First-principles data

## (010) IrSr2Ge surface [Amm2, no. 38], 11.8 Å film
HSE06 results
remark: doubtful: it includes the strain energy of another functional's geometry
surface energy per unit area: 0.81 J/m2

## CuV2O6 [P-1], (110) surface, 12.8 Å film
HSE06 results
calculated VBM–CBM gap: 3.09 eV

## NaSbSe2 [C2/m, no. 12]
PBEsol+D3 results
effective mass of electrons: 0.16 mₑ

## (001) AuPdMg3 surface [Cmcm, no. 63], 9.4 Å film
r2SCAN results
vacuum work function: 4.11 eV

## ZnCoRhTa [F-43m, no. 216], Va_{Zn}^{0}, 32-atom cell
PBEsol results
DOS within ~0.4 eV of EF: 0.718 states/eV per atom
net spin magnetization integrated over the cell: 0.000 Bohr magnetons
maximum site-projected spin moment: 0.000 Bohr magnetons

## Ga2Ru2YB [P4/mmm, no. 123], Cu_{Ru}, 1 in 8
HSE06 results
remark: doubtful: it includes the strain energy of another functional's geometry
substitutional energy: 1.91 eV

## InZr3CN [P-3m1, no. 164], Zr_{In}^{0}, 36-atom cell
BEEF-vdW results
DOS within ~0.4 eV of EF: 0.450 states/eV per atom

## ScRbFr2F6 [Fm-3m, no. 225], Zr_{Sc}, 1 in 4
r2SCAN results
unit-cell edge length a: 9.499 Å
average of the 6 shortest interatomic distances from the doping site: 2.096 Å
ΔV_atom/V_atom: 1.784 %

## V5Ru2Fe [I4/mmm], (100) surface, 6.2 Å film
HISS results
vacuum work function: 4.78 eV

## (10-11) hexagonal zirconium(II) oxide surface [P-62m, no. 189], 10.4 Å film
HSE06 results
DOS within ~0.2 eV of EF: 0.139 states/eV per atom

## AgPdO2 [P2/m, no. 10]
HSE06 results
calculated largest energy gap near the Fermi level: 1.226 eV
calculated energy gap between occupied and unoccupied states: 1.226 eV

## (010) Sc4CN surface [C2/m, no. 12], 6.5 Å film
HSE06 results
DOS within ~0.2 eV of EF: 0.660 states/eV per atom